{"compound": "Ba2CaRuSe6", "space_group": "I4/m", "method": "PBEsol", "aggregate shear-wave velocity VS [km/s]": 1.576, "elastic Debye temperature θD [K]": 177.5}
{"compound": "GaAl6P7", "space_group": "R3m, #160", "method": "PBEsol", "aggregate shear-wave velocity VS [km/s]": 4.231, "elastic Debye temperature θD [K]": 513.0}
{"compound": "ordered In0.5Ga0.5N", "space_group": "P-4m2, #115", "method": "PET-OMAD-S (machine-learned potential)", "aggregate shear-wave velocity VS [km/s]": 3.256, "elastic Debye temperature θD [K]": 456.5}
{"compound": "ordered Sr0.5Ca1.5Si0.5Ge0.5O4", "space_group": "C2, #5", "method": "PBEsol", "aggregate shear-wave velocity VS [km/s]": 3.274, "elastic Debye temperature θD [K]": 454.3}
{"compound": "ordered InAl0.5Ga0.5BN3", "space_group": "P1, #1", "method": "PBEsol", "aggregate shear-wave velocity VS [km/s]": 3.773, "elastic Debye temperature θD [K]": 562.3}
{"compound": "Sc6Se3TeO2", "space_group": "C2/m", "method": "SevenNet-l3i5 (machine-learned potential)", "aggregate shear-wave velocity VS [km/s]": 3.064, "elastic Debye temperature θD [K]": 389.0}
{"compound": "La2O3", "space_group": "R-3", "method": "PBEsol", "aggregate shear-wave velocity VS [km/s]": 2.796, "elastic Debye temperature θD [K]": 351.1, "lab value": "La2O3 (P-3m1): Debye temperature = 433 K"}
{"compound": "AgAuSnO2", "space_group": "C2/c, #15", "method": "PBEsol", "aggregate shear-wave velocity VS [km/s]": 1.388, "elastic Debye temperature θD [K]": 183.9}